DFT results

When a surface Ru atom (bonded to 9 Ru, and to C of the adsorbate; level with the adsorbate-free surface's top heavy atom) beside intact adsorbed CF3 on clean Ru(0001) surface (adsorption density 0.99 nm⁻²) is calculated with r2SCAN+rVV10, the d_min(Ru–Ru) is 2.60 angstrom, the Ru-Ru bond length (max) is 2.72 angstrom and the Ru–C bond length to the adsorbate is 2.09 angstrom.